Formula  Symmetry  System  Method  Result
F6Fe2Mn  P42/mnm  at 300 K  r2SCAN+U  median mean free path of heat carriers 16 nm; median speed of heat-carrying phonons 2.7 km s⁻¹; median τ of heat-carrying phonons 5.1 ps
F2O6RhS2  P-1  -  r2SCAN+rVV10 and HSE06  frequency of the highest polar LO mode 1351 cm^-1